DFT (r2SCAN) predicts that Cd4Hg6Se4Te5S in Pm has an average volume per atom of 31.9 Å³ per atom.
DFT (PBEsol) gives a neutral missing Cu atom in Zr2Pd2Cu2GaAl in P-4m2 (32-atom cell) an average DOS within approximately ±0.4 eV of the Fermi level of 0.464 states/eV per atom.
DFT (r2SCAN) predicts that MnZnCr4S8 in I-4m2 has a unit-cell edge length a of 7.102 Å and a c-axis length of 10.05 Å.
DFT (LDA) gives a (11-20) film of BaTiF6 (about 7 Å thick) an ionization energy of 9.51 eV.
SevenNet-0 (machine-learned potential) gives TaTiNi10 in C2/m a Voigt–Reuss–Hill shear modulus of 68.71 GPa, a VRH Young's modulus of 186.5 GPa, a highest zone-center phonon frequency of the computed cell of 269.7 1/cm, an alloy formation enthalpy from the Cmmm parent compounds TaNi5 and TiNi5 of 0.004 meV/atom, a Poisson's ratio from the Hill-averaged bulk and shear moduli of 0.357 and a polycrystalline P-wave velocity of 5.609 km/s.
DFT (LDA) predicts that Pb substituting for Sn in fluorite-type PtSn2 in Fm-3m (1 in 16) has an average DOS within approximately ±0.4 eV of the Fermi level of 0.361 states/eV per atom.
DFT (PBEsol) gives a neutral Tl interstitial in LiScTl2F6 in Fm-3m (40-atom cell, from the pure elements) a defect formation enthalpy ΔHf of 4.49 eV.
DFT (PBEsol) predicts that the (10-10) surface of CaZnGe in P-62m (11.9 Å film) has an average DOS within approximately ±0.2 eV of the Fermi level of 0.299 states/eV per atom.
hybrid DFT (HSE06) predicts that a neutral O interstitial in Ti2CdC MAX phase (32-atom cell, from the pure elements) (remark: doubtful: it includes the strain energy of another functional's geometry) has a defect formation enthalpy ΔHf of -3.32 eV.
hybrid DFT (HSE06) predicts that Cd substituting for Y (next to 1 Sn and 5 Te) in Y4SnTe4 in C2/m (8.33% Cd) has an average DOS within approximately ±0.4 eV of the Fermi level of 0.121 states/eV per atom.
DFT (PBEsol) predicts that CrAsTe in Pca21 has a harmonic mean of the directional hole effective masses of 0.394 m₀, a Voigt–Reuss–Hill shear modulus of 52.02 GPa, a VRH Young's modulus of 130.3 GPa, a maximum local spin moment of 2.873 Bohr magnetons, a Poisson's ratio from the Hill-averaged bulk and shear moduli of 0.252 and a polycrystalline P-wave velocity of 4.797 km/s.
r2SCAN+rVV10 gives V7Mo2 in C2/m a calculated band gap Eg of 0.00 eV.
MACE-MPA-0 (machine-learned potential) predicts that NbCo(010) surface in Pnma (4.0 Å film) has a surface formation energy of 2.26 J/m2.
vdW-DF-cx gives a neutral missing Ta atom in NaBa3Ta2O9 in P-3m1 (45-atom cell) an average DOS within approximately ±0.4 eV of the Fermi level of 0.666 states/eV per atom.
r2SCAN+rVV10 predicts that Ni substituting for Pd in LuPdAs in P31m (1 in 9) has a substitutional energy of 0.71 eV.
HSE12s gives TiVCrMn(110) surface in P4mm (8.2 Å film) a calculated band gap Eg of 0.00 eV.